Computed values

hybrid DFT (HSE06) predicts that LiTaN2 [I-42d] has a calculated lowest direct bandgap of 3.496 eV. CAM-B3LYP predicts that AlBAs2 [R3m] has a mean atomic volume of 18.1 A^3/atom. DFT (r2SCAN) gives La2O2Se [I4/mmm] (-0.5% isotropic strain within the (001) plane) (remark: without LO-TO splitting) a highest phonon wavenumber at q = 0 (without LO–TO splitting) of 454 cm⁻¹. revTPSS predicts that GaAl6BN8 [F-43m] (remark: doubtful) has a hole eff. mass (directional harmonic avg.) of 0.632 m₀. DFT (r2SCAN) gives MgAg2SiS4 [I-42m] (at 2 GPa) a relative volume variation of -2.882 %. r2SCAN+SOC gives AgInSn [P2/m] a ΔHf of 0.05 eV per atom. DFT (r2SCAN) predicts that stannite BeCu2SnSe4 (remark: doubtful) has a directionally averaged lattice thermal conductivity κL at 300 K of 6.828 W/m-K, a lattice thermal conductivity perpendicular to the c axis at 300 K of 7.215 W/m-K and a mean phonon thermal conductivity κph at 300 K, excluding phonon-isotope scattering of 6.944 W/m-K. r2SCAN+D3(BJ) gives Ar [P63/mmc] (at 3 GPa) (remark: doubtful: two programs disagree under rVV10) a minimum optical phonon frequency ω_min at the Γ point (imaginary modes negative) of 65.71 cm⁻¹. DFT (PBEsol) gives Ti8In [I4/mmm] a mean atomic volume of 17.1 A^3/atom. r2SCAN0 gives Ba2ZnO3 [Immm] a calculated lowest direct bandgap of 3.069 eV. DFT (PBEsol) predicts that Yb6NbO12 [R-3] (remark: without LO-TO splitting) has a highest phonon wavenumber at q = 0 (without LO–TO splitting) of 734 cm⁻¹. mBEEF gives VTe2 [P-3m1] (sheared by +2.4% between the [1-100] and [0001] axes) (remark: doubtful: the cells may be in different spin or electronic states, so their differences needn't come from the stated change) a density of states N(E) averaged over approximately EF ± 0.2 eV of 0.626 states/eV per atom, an avg. Fermi velocity vF of 2.972 10⁵ m/s, a spin polarization near the Fermi level of 65.27 % and a maximum site-projected spin moment of 1.802 μ_B.